monoclinic MgAg<sub>3</sub> (C2/m), neutral silver monovacancy (site 1 of 3), supercell size: 32 atoms, chemical potential limit: Ag-rich by DFT (r2SCAN) -> formation energy 0.87 eV
CaTiIr2Ge (I-4m2), neutral Ti-on-Ca antisite, 25-atom cell, from the pure elements by DFT (r2SCAN) -> formation energy 1.15 eV
hexagonal ordered ScTe<sub>0.5</sub>S<sub>0.5</sub> (P6<sub>3</sub>/mmc), neutral scandium monovacancy, 32-atom supercell, elemental reference states by r2SCAN+rVV10 -> formation energy 1.64 eV
In3Ga2Al2As7 (I-4m2), neutral As vacancy (next to 2 Al and 2 In), 28-atom cell, from the pure elements by vdW-DF-cx (remark: doubtful: it includes the strain energy of another functional's geometry) -> formation energy 2.59 eV
trigonal Ti<sub>2</sub>SnPtS<sub>8</sub> (P3m1), neutral sulfur monovacancy (site 1 of 8), 36-atom supercell, elemental reference states by DFT (LDA) (remark: doubtful: it includes the strain energy of another functional's geometry) -> formation energy 2.08 eV
trigonal Sc<sub>3</sub>RuGa<sub>2</sub>Al<sub>3</sub> (P31m), neutral aluminum monovacancy, 27-atom supercell, elemental reference states by DFT-PBEsol -> formation energy 2.75 eV
trigonal Ti<sub>3</sub>VC<sub>2</sub>P<sub>2</sub> (P3m1), neutral phosphorus-on-carbon antisite (next to 3 Ti and 3 V), 32-atom supercell, elemental reference states by SCAN+rVV10 (remark: doubtful: it includes the strain energy of another functional's geometry) -> formation energy 0.29 eV
tetragonal NiCo<sub>2</sub>Te<sub>4</sub> (I4<sub>1</sub>/amd), neutral nickel-on-cobalt antisite, 28-atom supercell, elemental reference states by revTPSS (remark: doubtful: it includes the strain energy of another functional's geometry) -> formation energy -0.04 eV
trigonal CoAu<sub>2</sub>CuSn<sub>4</sub> (P3m1), neutral tin monovacancy (next to 3 Au and 3 Cu), 32-atom supercell, elemental reference states by DFT (LDA) (remark: doubtful: it includes the strain energy of another functional's geometry) -> formation energy 2.23 eV
Sc4Ru3Co (I4/mmm), neutral Sc vacancy, 32-atom cell, from the pure elements by hybrid DFT (HSE06) (remark: doubtful: it includes the strain energy of another functional's geometry) -> formation energy 5.63 eV
tetragonal Mg<sub>4</sub>RhGa (I4/mcm), neutral magnesium monovacancy, 24-atom supercell, elemental reference states by mBEEF (remark: doubtful: it includes the strain energy of another functional's geometry) -> formation energy 1.35 eV
trigonal In<sub>8</sub>P<sub>4</sub>As<sub>3</sub>Sb (P3m1), neutral indium self-interstitial, 48-atom supercell, elemental reference states by DFT (LDA) (remark: doubtful: it includes the strain energy of another functional's geometry) -> formation energy 1.54 eV
half-Heusler YbPdBi, neutral palladium self-interstitial, 24-atom supercell, elemental reference states by DFT-PBEsol -> formation energy -0.25 eV
tetragonal HfZr<sub>3</sub>VN<sub>5</sub> (I4mm), neutral nitrogen monovacancy (next to 4 V and 2 Zr), 50-atom supercell, elemental reference states by r2SCAN+rVV10 (remark: not the ground state; doubtful: it includes the strain energy of another functional's geometry) -> formation energy 3.29 eV
trigonal Li<sub>2</sub>BaMnV<sub>2</sub>O<sub>8</sub> (P-3), neutral lithium monovacancy, 42-atom supercell, elemental reference states by DFT (LDA) (remark: doubtful: it includes the strain energy of another functional's geometry) -> formation energy 3.06 eV
monoclinic Si<sub>6</sub>Ge<sub>5</sub>Sn (Pm), neutral germanium monovacancy (site 2 of 5), 24-atom supercell, elemental reference states by DFT (r2SCAN) -> formation energy 1.91 eV
monoclinic Ti<sub>6</sub>N<sub>5</sub> (C2/m), neutral nitrogen monovacancy (site 2 of 3), supercell size: 33 atoms, chemical potential limit: N-rich by PET-OMat-S (machine-learned potential) -> formation energy 3.38 eV
Ba2MgPd4In3 (P-4m2), neutral Mg-on-Pd antisite (site 1 of 3), 30-atom cell, from the pure elements by BEEF-vdW (remark: doubtful: it includes the strain energy of another functional's geometry) -> formation energy 1.26 eV
V13Cr3 (Amm2), neutral V-on-Cr antisite (next to 1 Cr and 7 V), 32-atom cell, Cr-rich by hybrid DFT (HSE06) (remark: doubtful: it includes the strain energy of another functional's geometry) -> formation energy -1.14 eV
orthorhombic Sr<sub>3</sub>CaFe<sub>4</sub>O<sub>12</sub> (Amm2), neutral strontium monovacancy (site 3 of 3), 40-atom supercell, elemental reference states by DFT (r2SCAN) -> formation energy 8.88 eV
monoclinic Ba<sub>9</sub>Ge<sub>4</sub>O (C2/m), neutral germanium monovacancy, 28-atom supercell, elemental reference states by hybrid DFT (HSE06) (remark: doubtful: it includes the strain energy of another functional's geometry) -> formation energy 2.32 eV
tetragonal YTi<sub>2</sub>Rh<sub>2</sub> (I4/mmm), neutral rhodium monovacancy, 25-atom supercell, elemental reference states by GAM (remark: doubtful: it includes the strain energy of another functional's geometry) -> formation energy 2.48 eV
trigonal ordered Hf<sub>0.5</sub>Ti<sub>0.5</sub>Te<sub>2</sub> (P-3m1), neutral hafnium monovacancy, 36-atom supercell, elemental reference states by mBEEF (remark: doubtful: it includes the strain energy of another functional's geometry) -> formation energy 4.81 eV
tetragonal Sr<sub>8</sub>PtBi<sub>5</sub> (I-4), neutral bismuth monovacancy (site 1 of 2), 28-atom supercell, elemental reference states by DFT (r2SCAN) -> formation energy 1.37 eV
orthorhombic Mg<sub>2</sub>Pt<sub>5</sub>Au (Pbam), neutral platinum monovacancy (site 2 of 3), 32-atom supercell, elemental reference states by PET-OMat-S (machine-learned potential) -> formation energy 1.35 eV
rhombohedral CsRb<sub>2</sub>BiF<sub>6</sub> (R3), neutral fluorine monovacancy (site 1 of 2), 40-atom supercell, elemental reference states by hybrid DFT (HSE06) (remark: doubtful: it includes the strain energy of another functional's geometry) -> formation energy 5.12 eV
rhombohedral SrMg<sub>2</sub>Au<sub>4</sub>Al (R-3m), neutral aluminum self-interstitial, 32-atom supercell, elemental reference states by PET-OMat-S (machine-learned potential) -> formation energy 0.25 eV
monoclinic Pd<sub>3</sub>Au<sub>7</sub> (C2/m), neutral palladium monovacancy (next to 12 Au), supercell size: 30 atoms, chemical potential limit: Au-rich by PET-MAD-S 1.6 (machine-learned potential) -> formation energy 0.56 eV
tetragonal ordered Sn<sub>0.5</sub>Ge<sub>0.5</sub>Se<sub>2</sub> (P-42c), neutral germanium monovacancy, 24-atom supercell, elemental reference states by DFT (LDA) (remark: doubtful: it includes the strain energy of another functional's geometry) -> formation energy 1.31 eV
orthorhombic NbWV<sub>2</sub>S<sub>8</sub> (Pmm2), neutral sulfur monovacancy (next to 2 Nb and 1 V), 24-atom supercell, elemental reference states by rVV10 -> formation energy 2.32 eV
triclinic FeVP<sub>2</sub>O<sub>8</sub>F<sub>2</sub> (P-1), neutral fluorine monovacancy, 28-atom supercell, elemental reference states by DFT (r2SCAN) -> formation energy 3.59 eV
monoclinic CaCdI<sub>4</sub> (C2/m), neutral oxygen interstitial, 36-atom supercell, elemental reference states by r2SCAN+D3(BJ) -> formation energy -0.45 eV